orthorhombic LaInO3 (Pnma), (001) surface, ending in O over 2 O and La by r²SCAN => outer atoms move out from slab middle (O) -1.52 Å
hexagonal Li2IrSi3(10-10) surface (#194), Li2Si termination above 2 Si by r²SCAN => outer atoms move out from slab middle (Li) -0.22 Å, outer atoms move out from slab middle (Si) -0.02 Å